First-principles data

A Ga atom (bonded to 4 O; 3.36 Å from the defect) at interstitial H (charge -1; as a hydroxyl; nearest metals Zn at 2.5 Å, In at 2.7 Å, Ga at 2.9 Å, In at 3.0 Å and In at 3.0 Å) in amorphous InGaZnO4 cooled from the melt at 270 K/ps was studied in LAK on r2SCAN geometries (remark: such values missed their lab check; a learned potential made the glass; it may ionize in a larger cell; metals trap two of the electrons, and in HSE06 such forms are almost never as stable as charge +1; the sign means little, as η is near 1), where its quadrupole coupling C_Q of ⁷¹Ga equals -11.6 MHz.
Within LAK on r2SCAN geometries, a Ga atom (bonded to 4 O; 3.92 Å from the defect) at interstitial H (charge -1; as H on metal; nearest metals Zn at 1.9 Å, In at 1.9 Å, Ga at 2.6 Å, In at 2.8 Å and Zn at 2.8 Å) in amorphous oxide with a metal composition of In:Ga:Zn = 1:3:2 (remark: such values missed their lab check; a learned potential made the glass; usually not the lowest form at this charge; includes a lasting rearrangement of the glass) is found to have a quadrupole coupling C_Q of ⁷¹Ga of -20.0 MHz.
A Ga atom (bonded to 5 O; 2.55 Å from the defect) at an O vacancy holding two H (charge +2; as one H on metal and a hydroxyl; the missing O was bonded to 3 Ga; nearest metals Ga at 1.8 Å, Ga at 2.4 Å, Ga at 2.8 Å, Ga at 2.9 Å and Ga at 3.1 Å) in amorphous oxide with a metal composition of In:Ga:Zn = 1:4:1 was studied in LAK on r2SCAN geometries (remark: such values missed their lab check; a learned potential made the glass), where its quadrupole coupling C_Q of ⁷¹Ga equals -5.5 MHz.
A Ga atom (bonded to 4 O; 3.61 Å from the defect) at an O vacancy holding two H (charge 0; as two H on metals; the missing O was bonded to 1 In and 2 Zn; nearest metals Zn at 2.2 Å, In at 2.2 Å, Zn at 2.4 Å, In at 2.9 Å and Zn at 3.2 Å) in amorphous In-Ga-Zn oxide (In:Ga:Zn = 2:1:3) was studied in LAK on r2SCAN geometries (remark: such values missed their lab check; a learned potential made the glass), where its quadrupole coupling C_Q of ⁷¹Ga equals 13.6 MHz.
Within LAK on r2SCAN geometries, a Ga atom (neighbours O at 1.86, 1.89, 1.89, 1.97 and 2.04 Å; nearest metal Ga at 2.93 Å; 2.09 Å from the defect) at an O vacancy (charge +2; the missing O was bonded to 3 Ga; nearest metals Ga at 2.1 Å, Ga at 2.1 Å, Ga at 2.3 Å, Ga at 2.7 Å and Ga at 3.1 Å) in non-crystalline Ga2O3 (remark: such values missed their lab check; a learned potential made the glass) is found to have a quadrupole coupling C_Q of ⁷¹Ga of -14.2 MHz and a field-gradient asymmetry η of 0.74.
Within HSE06 on r2SCAN geometries, a Ga atom (bonded to 5 O at 1.88 to 2.01 Å) in amorphous oxide with a metal composition of In:Ga:Zn = 5:1:3 (defect-free, quenched sample 3) (remark: such values missed their lab check; a learned potential made the glass) is found to have a quadrupole coupling C_Q of ⁷¹Ga of -16.0 MHz.
A Ga atom (neighbours O at 1.87, 1.91, 1.93 and 2.31 Å; H at 1.56 Å; nearest metal Ga at 2.97 Å; 1.56 Å from the defect) at interstitial H (charge -1; as H on metal; nearest metals Ga at 1.6 Å, In at 2.5 Å, In at 2.7 Å, Ga at 3.2 Å and Ga at 3.3 Å) in amorphous oxide with a metal composition of In:Ga:Zn = 3:2:1 was studied in LAK on r2SCAN geometries (remark: such values missed their lab check; a learned potential made the glass; usually not the lowest form at this charge; includes a lasting rearrangement of the glass), where its quadrupole coupling C_Q of ⁷¹Ga equals -20.7 MHz and its field-gradient asymmetry η equals 0.84.